First-principles data

1. TaHfSr2O6 (001) in P21/c, monoclinic: r2SCAN+rVV10 γ_surf 1.47 J/m²
2. InY3N2 (10-11) in P63/mmc, hexagonal: r²SCAN γ_surf 1.25 J/m²
3. Ti3ZrCa4Si4O20 (11-2) in P-1, triclinic: r²SCAN γ_surf 0.80 J/m²
4. FeMo8Ta (211) in P4/m, tetragonal: r²SCAN γ_surf 3.17 J/m²
5. CsW2NO2F14 (100) in Pa-3, cubic: r2SCAN+rVV10 (remark: perhaps lowered by a distortion) γ_surf 0.21 J/m²
6. chalcopyrite SnMgAs2 (001): r2SCAN+rVV10 γ_surf 0.86 J/m²
7. Sn2Ba3SbO9 (02-21) in P-3m1, trigonal: r²SCAN γ_surf 0.84 J/m²
8. SnCuLaTe (103) in P4/nmm, tetragonal: PBEsol γ_surf 0.62 J/m²
9. Mo3WAs8Te8 (0001) in P3m1, trigonal: r2SCAN+rVV10 γ_surf 0.17 J/m²
10. Ti4Al3N7 (01-14) in P3m1, trigonal: r²SCAN γ_surf 1.86 J/m²
11. ZnCuS2 (10-13) in P3m1, trigonal: r²SCAN γ_surf 0.56 J/m²
12. zinc-blende manganese selenide (211) in F-43m, cubic: r²SCAN γ_surf 0.69 J/m²